Computed values

Ga2SeS, 2D sheet by vdW-DF-cx => EA 3.87 eV
RhSbS3, 2D sheet by HISS => EA 4.49 eV
ceria (CeO2) in Fm-3m, (111) facet, 15.6 Å thick by optB88-vdW => EA 5.27 eV [lab value: CeO2 (Fm-3m): electron affinity = 4 eV (from conduction band minimum versus vacuum)]
RbTiSe2, slab model of the (001) surface, film thickness ~8 Å, plane indexed on the ordered lattice, S replacing the outermost Se atoms by r2SCAN meta-GGA => EA 3.65 eV
Rb2AuCuTe2 in C2/m, (100) surface, 8.0 Å film by revTPSS => EA 1.92 eV
CsNa2TaS4 in I-42m, (100) facet, 7.2 Å thick by TM => EA 2.92 eV
germanium diiodide in P63mc, 2D sheet, 1-layer by DFT-LDA => EA 3.85 eV
LaZnPS in R-3m, (11-20) surface, 10.8 Å film by SG4 => EA 2.91 eV